First-principles data

We ran r2SCAN with HSE06 band edges on silicon replacing arsenic in As2CaO6 [P-31m, trigonal] (remark: further charges may be stable) and found that its emission width at 300 K (electron capture at charge 0) is 0.75 eV.
We ran r2SCAN with HSE06 band edges on a silicon-site vacancy in high-temperature clinoenstatite (MgO3Si) (remark: further charges may be stable) and found that its emission width at 300 K (electron capture at charge -3) is 0.80 eV.
We ran r2SCAN+rVV10 with HSE06 band edges on nitrogen replacing selenium in gamma-GeSe4Sr2 (site 4b at 0.25 0.08 0.81) and found that its emission width at 300 K (electron capture at charge 0) is 0.42 eV.
When B on C's site in 21R-SiC [R3m] (site 3a at 0 0 0.04) is calculated with r2SCAN with HSE06 band edges, the emission width at 300 K (electron capture at charge 0) is 0.42 eV.